{"formula": "C40H26K2O8", "sg": "C2/c", "xc": "r2SCAN+rVV10", "electron mass (at 6° from c) [m_e]": 3.2, "electron mass (at 6° from the normal to the bc plane) [m_e]": 13, "electron mass (along b) [m_e]": 17}
{"formula": "tetragonal TiPrLiO4", "sg": "P4/nmm", "xc": "r2SCAN", "electron mass (in the ab plane) [m_e]": 0.61}
{"formula": "Rb2ZnPd2O6", "sg": "C2/m", "xc": "r2SCAN", "electron mass (at 16° from [10−1]) [m_e]": 1.2, "electron mass (along b) [m_e]": 1.8, "electron mass (at 4° from [101]) [m_e]": 5.5}
{"formula": "monoclinic C13H13Cl2NO", "sg": "P21", "xc": "r2SCAN+rVV10", "electron mass (along c) [m_e]": 4.7, "electron mass (along b) [m_e]": 9.1}